otherwise H-covered Si(001)-2×1, band of the twist of BH2 bonded to Ge and Si (one mode per cell) at the reacting site after the step BH3(g) → BH2* + H* (at the two atoms of one dimer (bare Si and bare Ge)), 2.4 nm² cell | PBEsol (remark: not checked against measurements; the product may have lower forms) | infrared intensity (per cell, field normal to the surface) 0.0 km/mol
hydroxylated monoclinic HfO2(-111), with 2.3 terminal OH and 2.3 bridging OH per nm², band of the O-H stretch of hydrogen-bonded OH bonded to two Hf (2 modes per cell) at the reacting site before the step O-H* + SiMe3(NMe2) → O-SiMe3* + HNMe2, 1.3 nm² cell | rev-vdW-DF2 (remark: not checked against measurements) | infrared intensity (per cell, field normal to the surface) 74 km/mol